Relaxed structures from a DFT study of Li on Mg's site next to interstitial H in MgO (Fm-3m)

They can include metastable forms, forms that only their symmetry keeps from distorting, and reference structures, such as a clean host or a free molecule. Many lattices were held, and may come from another functional. Learned potentials proposed many of the starting structures, and made any amorphous part.

A supercell with the defect (1 H, 1 Li, 79 Mg and 80 O atoms, charge -1, net moment 1 μB), relaxed in HSE06:
161
Lattice="4.2038 8.4076 -8.4076 8.4076 8.4076 4.2038 8.4076 -8.4076 4.2038" pbc="T T T"
Mg 4.206 6.309 -6.309
O 6.305 6.294 -6.297
Mg 6.313 8.436 -6.334
O 12.451 2.157 -4.259
O 8.397 2.102 -4.206
Mg 10.473 2.108 -4.211
Mg 4.202 4.204 -4.201
O 6.306 4.204 -4.203
Mg 8.402 4.213 -4.205
O 10.482 4.226 -4.206
O 4.203 6.303 -4.199
Mg 6.303 6.313 -4.208
O 8.403 6.312 -4.203
Mg 10.507 6.304 -4.206
O 12.606 6.311 -4.205
O 6.306 8.4 -4.191
Mg 8.402 8.415 -4.206
O 10.509 8.407 -4.202
Mg 12.608 8.404 -4.204
O 8.429 10.511 -4.176
Mg 10.505 10.509 -4.203
O 12.61 10.508 -4.202
O 10.511 12.611 -4.201
Mg 12.606 12.61 -4.204
O 12.603 14.701 -4.205
H 13.904 1.293 -3.394
O 2.111 2.11 -2.151
Mg 6.303 0.001 -2.1
O 8.405 0 -2.102
Mg 10.511 0.003 -2.106
O 12.586 -0.024 -2.078
Mg 4.192 2.102 -2.089
O 6.313 2.103 -2.108
Mg 8.404 2.103 -2.099
O 10.495 2.102 -2.095
Mg 12.639 2.109 -2.131
O 4.209 4.209 -2.106
Mg 6.303 4.204 -2.099
O 8.404 4.206 -2.102
Mg 10.512 4.199 -2.11
O 12.612 4.204 -2.104
Mg 14.721 4.182 -2.121
O 6.307 6.305 -2.1
Mg 8.408 6.307 -2.101
O 10.509 6.305 -2.101
Mg 12.615 6.298 -2.106
O 14.714 6.31 -2.098
Mg 6.307 8.404 -2.099
O 8.41 8.406 -2.097
Mg 10.51 8.405 -2.1
O 12.612 8.406 -2.103
Mg 14.712 8.403 -2.102
Mg 8.415 10.51 -2.094
O 10.516 10.509 -2.096
Mg 12.611 10.508 -2.1
O 14.712 10.508 -2.104
Mg 10.51 12.614 -2.1
O 12.612 12.609 -2.102
Mg 14.712 12.611 -2.098
O 16.809 12.61 -2.104
O 14.768 2.157 -1.942
Li 2.268 2.268 -0.166
O 2.156 -0.16 -0.055
O 10.512 -4.196 -0.006
Mg 6.303 -2.1 0.001
O 8.406 -2.099 -0.001
Mg 10.51 -2.101 0
Mg 0.028 0.029 -0.008
Mg 4.182 0.019 -0.008
O 6.309 -0.003 0
Mg 8.405 -0.001 0
O 10.503 0 0.004
Mg 12.614 0.003 -0.002
O 4.254 2.11 -0.007
Mg 6.301 2.103 0
O 8.404 2.102 0.002
Mg 10.512 2.1 -0.007
O 12.601 2.102 0.011
Mg 14.719 2.108 0.036
Mg 4.192 4.192 0.001
O 6.313 4.211 0
Mg 8.408 4.205 -0.001
O 10.508 4.199 -0.006
Mg 12.618 4.198 -0.004
O 14.715 4.224 0.026
Mg 16.812 4.201 0
Mg 6.306 6.305 0.002
O 8.408 6.306 -0.001
Mg 10.512 6.304 0.001
O 12.613 6.304 -0.003
Mg 14.713 6.301 0
O 16.816 6.306 0.001
Mg 18.921 6.31 0
Mg 8.414 8.41 0.007
O 10.512 8.402 -0.004
Mg 12.611 8.407 0.002
O 14.715 8.406 -0.002
Mg 16.813 8.403 -0.001
O 18.905 8.399 -0.002
Mg 10.513 10.51 0.006
O 12.621 10.51 -0.007
Mg 14.71 10.509 0.003
Mg 6.306 -4.206 2.105
O 8.405 -4.19 2.09
Mg 10.51 -4.215 2.114
Mg 4.198 -2.098 2.095
O 6.303 -2.099 2.101
Mg 8.407 -2.103 2.103
O 10.509 -2.093 2.096
Mg 12.61 -2.104 2.103
O 4.204 0.002 2.102
Mg 6.298 0.004 2.099
O 8.405 0.001 2.103
Mg 10.507 -0.002 2.1
O 12.61 0 2.104
Mg 4.182 2.11 2.083
O 6.309 2.103 2.109
Mg 8.403 2.101 2.101
O 10.504 2.099 2.102
Mg 12.607 2.101 2.102
O 14.713 2.101 2.112
O 4.217 4.217 2.104
Mg 6.304 4.204 2.101
O 8.407 4.2 2.101
Mg 10.51 4.198 2.093
O 12.611 4.198 2.103
Mg 14.714 4.21 2.107
O 16.817 4.205 2.108
O 6.309 6.308 2.101
Mg 8.415 6.309 2.106
O 10.511 6.278 2.08
Mg 12.608 6.306 2.104
O 14.716 6.309 2.104
Mg 16.816 6.306 2.103
O 18.913 6.303 2.103
O 8.409 8.408 2.101
Mg 10.518 8.426 2.123
O 12.624 8.405 2.089
Mg 8.426 -4.225 4.196
O 10.517 -4.153 4.196
Mg 10.51 -2.106 4.203
O 12.619 -2.094 4.203
O 10.508 0 4.203
Mg 12.613 -0.002 4.204
O 14.715 -0.001 4.204
Mg 10.506 2.099 4.202
O 12.605 2.099 4.198
Mg 14.716 2.101 4.208
O 16.814 2.102 4.201
O 10.507 4.192 4.202
Mg 12.617 4.2 4.203
O 14.716 4.202 4.203
Mg 16.818 4.204 4.208
Mg 10.515 6.27 4.197
O 12.632 6.28 4.202
Mg 12.612 -2.104 6.304
O 12.608 -0.001 6.304
Mg 14.717 0.006 6.31
Mg 12.606 2.101 6.299
O 14.687 2.103 6.283
Mg 16.835 2.11 6.328
